First-principles data

| Crystal | Case | Method | Mayer bond order for the additional inter-reactant Cl-Al bond | Total Hirshfeld charge of the reactant 1 fragment [e] |
|---|---|---|---|---|
| product complex of the vapor-phase ligand redistribution InHCl2 + AlH3 → InH2Cl + AlH2Cl | singlet state | ωB97X-D3(BJ) | 0.78 | 0.01 |